Simulation summary

[PBE] InGa3As2Sb2 (Pm), neutral As monovacancy (V_As) (next to 3 Ga and 1 In), 32-atom cell, from the pure elements: defect formation energy = 1.69 eV
[PET-OMat-S (machine-learned potential)] CoNiSi4 (P4/mmm), neutral Ni-on-Co antisite (Ni_Co), 24-atom cell, from the pure elements: defect formation energy = 0.36 eV
[r2SCAN] B2 PdCu (Pm-3m), neutral Cu monovacancy (V_Cu), 32-atom cell, Cu-rich: defect formation energy = 1.44 eV
[PBE] ZnTe (I-4m2), neutral Te vacancy, under -1.2% of biaxial strain in the (001) plane, 32-atom cell, Zn-rich: defect formation energy = 1.95 eV
[PBE] Cd2HgS2Se (P3m1), neutral Hg-on-Cd antisite (Hg_Cd) (next to 4 S), 24-atom cell, from the pure elements: defect formation energy = 1.02 eV
[PBEsol] Si4GeC3 (P-43m), neutral interstitial Ge (Ge_i), 32-atom cell, from the pure elements: defect formation energy = 2.86 eV
[PBEsol] ZnSiO3 (Imm2), neutral O monovacancy (V_O) (site 3 of 4), 30-atom cell, from the pure elements (remark: doubtful): defect formation energy = 6.11 eV
[r2SCAN] Sn2Si4C5Ge (P3m1), neutral Sn vacancy (site 2 of 2), 36-atom cell, from the pure elements: defect formation energy = 3.60 eV
[LDA] In2AlGaN4 (Pm), neutral interstitial In (In_i), 32-atom cell, from the pure elements: defect formation energy = 7.38 eV
[LDA] Zr3O (P6_322), neutral interstitial O (O_i), 24-atom cell, O-rich (remark: doubtful: it includes the strain energy of another functional's geometry): defect formation energy = -6.44 eV
[rSCAN] Ga2AlPAs2 (I-4m2), neutral As-on-P antisite (As_P), 30-atom cell, from the pure elements (remark: doubtful: it includes the strain energy of another functional's geometry): defect formation energy = 0.11 eV
[rSCAN] Ru3RhAl4 (Im-3m), neutral Al-on-Rh antisite, 32-atom cell, from the pure elements (remark: doubtful): defect formation energy = 1.09 eV